compound, case, theory, remark, net Bader charge of the titanium atom in the ground state [e], "Bader charge on core-ionised Ti, counting the hole's positive charge [e]"
hydroxylated (001) face of anatase-phase TiO2 bearing 4.7 terminal OH groups per square nanometer, "surface Ti atom (bonded to 6 O; 1.4 Å below the adsorbate-free surface's top heavy atom) beside the adsorbed product of the step O-Ti(OEt)3* + H2O → O-Ti(OH)(OEt)2* + EtOH (earlier: Ti(OEt)4 monomer binds at O-H and loses OEt as EtOH), coverage = 0.78/nm2", r²SCAN on r²SCAN+rVV10 geometries, the real surface's full reconstruction is left out; the product may have lower forms, 2.29, 2.09